According to BEEF-vdW on rev-vdW-DF2 geometries, an ordered monolayer of the carboxylic acid C8H8O2 (R-COOH → RCOO* + ½ H2, R = benzyl) on bare (110)-oriented NiAl surface (4.33 molecules/nm², 2 per cell) (remark: this kind of calculation missed its lab check; such changes were mostly too negative) has a work function change upon coating of -1.54 eV.

At the r2SCAN+rVV10 on rev-vdW-DF2 geometries level, an ordered monolayer of the phosphonic acid C7H9O3P (R-PO(OH)2 → RPO3H* + ½ H2, R = benzyl) on bare Ni(111) (remark: not checked against measurements; a small difference, which magnifies errors) shows a differential reaction energy per molecule from 3.21 to 3.85 molecules/nm² (negative = favorable) of -2.6 eV and a differential reaction energy per molecule from 3.85 to 4.81 molecules/nm² (negative = favorable) of -1.3 eV.

At the rev-vdW-DF2 level, the band of the C-C stretch of CH3 bonded to C (mixed with the N-C stretch of CH3 bonded to N; the higher in wavenumber of 2 such; 2 modes per cell) at the reacting site before the step O-H* + (O)2Hf(NEtMe)2* → (O)3Hf(NEtMe)* + HNEtMe (earlier: Hf(NEtMe)4 binds at O-H and loses NEtMe as HNEtMe, then the grafted group loses NEtMe as HNEtMe to another O-H) on amorphous SiO2 with 4.1 OH per nm² (1.5 nm² cell) (remark: such values missed their lab check in r2SCAN+rVV10; one small patch, and a learned potential made the glass) shows an intensity-weighted centroid of the harmonic frequencies of 1039 cm⁻¹.

At the harmonic transition-state theory on r2SCAN+rVV10//rev-vdW-DF2 level, the reaction SiH3CH3* → SiH2CH3* + H* on Si-terminated NbSi2(10-12) precovered with 16.9 Nb per nm² (1.53 nm² cell) (remark: the same calculation in rev-vdW-DF2 missed its lab check on clean surfaces' barriers; the surface itself rearranges; the layer rearranges into a lower form than its reference; an adsorbed state may be short-lived; the layer is metastable; no saddle, as the path falls straight to the products; may be too fast, as any rise to the separated fragments isn't counted) shows a log10 of the reverse rate constant in s⁻¹ at 300 °C, per site at unit coverages of 4.2.

According to r2SCAN meta-GGA, a free-standing [110] NW (diameter 1.94 nm) of cobalt disilicide in Fm-3m (periodic Co30Si59 cell of 89 atoms, current parallel to the wire at 300 K, weighted by atomic-sphere projections) (remark: its moments are unsure; another spin state competes) has a ballistic conductance projected onto the under-coordinated atoms, normalised to the total of 58.0 %.

According to HSE06-D3(BJ)//r2SCAN+rVV10, the reaction N-Zr(NEtMe)3* + N2H4 → N-Zr(NEtMe)2(NHNH2)* + HNEtMe (co-reactant's ligand exchange; following N-H* + Zr(NEtMe)4 → N-Zr(NEtMe)3* + HNEtMe; the grafted Zr is bonded to one NH and one NH2 of the surface) on β-Si3N4(0001) surface with 6.0 NH2/nm² and 6.0 NH/nm² (1.50 nm² surface cell) (remark: not checked against measurements) has a reaction energy from separated reactants to separated products of 0.30 eV, a final-state energy with the by-product desorbed, referenced to the isolated reactants (best site found) of -0.41 eV, an energy of reaction with all products still adsorbed, relative to the isolated reactants of 0.23 eV and a desorption energy of the gas-phase product of 0.07 eV.

According to HISS, H interstitial in 4:1:1 (In:Ga:Sn) amorphous In-Ga-Sn oxide (Δμ = 0 relative to ½H2, EF = CBM, sample 5 with 155 atoms) (remark: a learned potential made the glass; not checked against measurements) has an E_form (q = +1, most stable site) of -1.28 eV and a lowest formation energy over sites at charge -1, considering only hydride configurations at -1 of 0.67 eV.

At the GGA-PBEsol level, the band of the Mo-Cl stretch of Cl bonded to Mo (mixed with the In-O stretch of OH bonded to Ga and In; one mode per cell) at the reacting site before the step O-MoO2Cl* + H2O → O-MoO2(OH)* + HCl (earlier: MoO2Cl2 binds at O-H and loses Cl as HCl) on amorphous InGaZnO4 with a surface OH density of 6.9 nm⁻² (1.2 nm² supercell) (remark: not checked against measurements; one small patch, and a learned potential made the glass; less sure, as it couples to atoms that were held; rough, from few k-points) shows a sum of the two in-plane components of the infrared intensity per cell of 11 km/mol.

According to ωB97M-V//ωB97X-D3(BJ), gaseous Cu(thd)2⁺ (cation of: bis(2,2,6,6-tetramethyl-3,5-heptanedionato)copper) (remark: a ground state's spin is unsure) has a spin multiplicity of the ground state of 3.

At the r2SCAN+rVV10 level, a shorted capacitor of polar (Pca21) Hf0.5Zr0.5O2 (001) between O-ended IrO2(100) electrodes (8 cation planes thick, ordered alloy, rutile IrO2 strained to fit the film, abrupt single-domain model, polarization counted from cubic fluorite, with 1/2 O removed and 1/2 F added for each outermost cation at its top interface, polarized toward the top interface) (remark: not checked against measurements; the film became distorted at an interface) shows a mean out-of-plane polar cation–anion displacement δz in the bulk crystal of 0.29 Å.

According to LAK on r2SCAN geometries, an O atom (bonded to 1 Ga and 3 Zn; 3.30 Å from the defect) at an O vacancy (charge 0; the missing O was bonded to 1 Ga and 2 Zn; nearest metals Ga at 1.5 Å, Zn at 1.8 Å, Zn at 2.1 Å, Ga at 2.8 Å and Ga at 3.3 Å) in amorphous Ga-Zn oxide (Ga:Zn = 1:1) (remark: such values missed their lab check; a learned potential made the glass; the sign means little, as η is near 1) has a ¹⁷O quadrupole coupling constant (C_Q) of 1.85 MHz.

At the LAK on r2SCAN geometries level, an O atom (bonded to 2 Ga and 1 Zn; 2.92 Å from the defect) at interstitial H (charge -1; as a hydroxyl; nearest metals Zn at 2.5 Å, Ga at 2.5 Å, Ga at 2.5 Å, Ga at 2.6 Å and Ga at 2.8 Å) in a-GaZnO (Ga:Zn = 5:1) (remark: such values missed their lab check; a learned potential made the glass; metals trap two of the electrons; includes a lasting rearrangement of the glass) shows a ¹⁷O quadrupole coupling constant (C_Q) of 4.78 MHz.